DFT results

We ran r²SCAN on Ag₄Au₃Ge (silver gold germanide) [#71] and found that its ⟨q_Bader⟩(Ag) is 0.14 e, its ⟨q_Bader⟩(Au) is -0.27 e and its ⟨q_Bader⟩(Ge) is 0.27 e.

When LiInAs₂O₇ [#5] is calculated with r²SCAN, the ⟨q_Bader⟩(Li) is 0.93 e, the ⟨q_Bader⟩(In) is 2.10 e, the ⟨q_Bader⟩(As) is 2.88 e and the ⟨q_Bader⟩(O) is -1.26 e.

We ran r²SCAN on Hf₂MoO₄(PO₄)₂ [#60] and found that its ⟨q_Bader⟩(Hf) is 2.85 e, its ⟨q_Bader⟩(Mo) is 2.80 e, its ⟨q_Bader⟩(P) is 3.93 e and its ⟨q_Bader⟩(O) is -1.36 e.

We ran r²SCAN+rVV10 on Fr₂AgAsS₄ [#2] and found that its ⟨q_Bader⟩(Fr) is 0.83 e, its ⟨q_Bader⟩(Ag) is 0.40 e, its ⟨q_Bader⟩(As) is 1.19 e and its ⟨q_Bader⟩(S) is -0.81 e.

We ran r²SCAN+rVV10 on C₁₂H₁₂N₂O₂S₂ [#14] and found that its ⟨q_Bader⟩(C) is 0.09 e, its ⟨q_Bader⟩(H) is 0.10 e, its ⟨q_Bader⟩(O) is -0.63 e, its ⟨q_Bader⟩(N) is -0.69 e and its ⟨q_Bader⟩(S) is 0.20 e.

When Ni₂CuGe₄ (nickel copper germanide) [#166] is calculated with r²SCAN, the ⟨q_Bader⟩(Ni) is -0.34 e, the ⟨q_Bader⟩(Cu) is 0.01 e and the ⟨q_Bader⟩(Ge) is 0.17 e.

We ran r²SCAN+U+rVV10 on RbMoBr3Cl3 [Cm] and found that its ⟨q_Bader⟩(Rb) is 0.88 e, its ⟨q_Bader⟩(Mo) is 2.00 e, its ⟨q_Bader⟩(Br) is -0.43 e and its ⟨q_Bader⟩(Cl) is -0.52 e.

When Ir₂MoSi (iridium molybdenum silicide) [#123] is calculated with r²SCAN, the ⟨q_Bader⟩(Ir) is -1.20 e, the ⟨q_Bader⟩(Mo) is 0.83 e and the ⟨q_Bader⟩(Si) is 1.56 e.

When intermetallic MgHfRh₂ [#123] is calculated with r²SCAN, the ⟨q_Bader⟩(Mg) is 1.59 e, the ⟨q_Bader⟩(Hf) is 1.61 e and the ⟨q_Bader⟩(Rh) is -1.60 e.

When intermetallic La₂PdSn₃ [#25] is calculated with r²SCAN, the ⟨q_Bader⟩(La) is 1.50 e, the ⟨q_Bader⟩(Pd) is -1.00 e and the ⟨q_Bader⟩(Sn) is -0.67 e.

When Gd₃Ag₃GeSi₂ [#189] is calculated with r²SCAN, the ⟨q_Bader⟩(Gd) is 1.53 e, the ⟨q_Bader⟩(Ag) is -0.46 e, the ⟨q_Bader⟩(Ge) is -0.80 e and the ⟨q_Bader⟩(Si) is -1.20 e.

We ran r²SCAN on La₂Ru₂Ge₂B [#12] and found that its ⟨q_Bader⟩(La) is 1.55 e, its ⟨q_Bader⟩(Ru) is -0.81 e, its ⟨q_Bader⟩(Ge) is -0.54 e and its ⟨q_Bader⟩(B) is -0.42 e.

When Ca₆PdSb₂ (calcium palladium antimonide) [#189] is calculated with r²SCAN+rVV10, the ⟨q_Bader⟩(Ca) is 1.29 e, the ⟨q_Bader⟩(Pd) is -3.22 e and the ⟨q_Bader⟩(Sb) is -2.25 e.

When WRu2Ir [Amm2] is calculated with r²SCAN, the ⟨q_Bader⟩(W) is 1.07 e, the ⟨q_Bader⟩(Ru) is -0.19 e and the ⟨q_Bader⟩(Ir) is -0.69 e.

We ran r²SCAN on K₂Mg₂Si₂O₇ [#162] and found that its ⟨q_Bader⟩(K) is 0.83 e, its ⟨q_Bader⟩(Mg) is 1.77 e, its ⟨q_Bader⟩(Si) is 3.30 e and its ⟨q_Bader⟩(O) is -1.68 e.

When Cu₂HgSnSe₃S [#8] is calculated with r²SCAN, the ⟨q_Bader⟩(Cu) is 0.46 e, the ⟨q_Bader⟩(Hg) is 0.44 e, the ⟨q_Bader⟩(Sn) is 1.27 e, the ⟨q_Bader⟩(Se) is -0.62 e and the ⟨q_Bader⟩(S) is -0.79 e.

When intermetallic La₈CoCu₂ [#12] is calculated with r²SCAN, the ⟨q_Bader⟩(La) is 0.57 e, the ⟨q_Bader⟩(Co) is -1.53 e and the ⟨q_Bader⟩(Cu) is -1.50 e.

When Ta₃P (tantalum phosphide) [#86] is calculated with r²SCAN, the ⟨q_Bader⟩(Ta) is 0.60 e and the ⟨q_Bader⟩(P) is -1.79 e.

When intermetallic FeSn₄ [#123] is calculated with r²SCAN, the ⟨q_Bader⟩(Fe) is 0.09 e and the ⟨q_Bader⟩(Sn) is -0.02 e.

We ran r²SCAN on intermetallic Cu₂Ag₅ [#12] and found that its ⟨q_Bader⟩(Cu) is 0.08 e and its ⟨q_Bader⟩(Ag) is -0.03 e.

When RbTlSnTe₂ (rubidium thallium tin telluride) [#12] is calculated with r²SCAN+rVV10, the ⟨q_Bader⟩(Rb) is 0.78 e, the ⟨q_Bader⟩(Tl) is 0.38 e, the ⟨q_Bader⟩(Sn) is 0.47 e and the ⟨q_Bader⟩(Te) is -0.82 e.

We ran r²SCAN+U on CsPu₃F₉ (cesium plutonium fluoride) [#187] and found that its ⟨q_Bader⟩(Cs) is 0.95 e, its ⟨q_Bader⟩(Pu) is 2.11 e and its ⟨q_Bader⟩(F) is -0.81 e.

When NiCu₅Ge₂ (nickel copper germanide) [#55] is calculated with r²SCAN, the ⟨q_Bader⟩(Ni) is -0.10 e, the ⟨q_Bader⟩(Cu) is 0.04 e and the ⟨q_Bader⟩(Ge) is -0.06 e.

When CoBPO4(OH)2 [P3121] is calculated with r²SCAN+U, the ⟨q_Bader⟩(Co) is 1.50 e, the ⟨q_Bader⟩(H) is 0.62 e, the ⟨q_Bader⟩(B) is 2.46 e, the ⟨q_Bader⟩(P) is 3.89 e and the ⟨q_Bader⟩(O) is -1.52 e.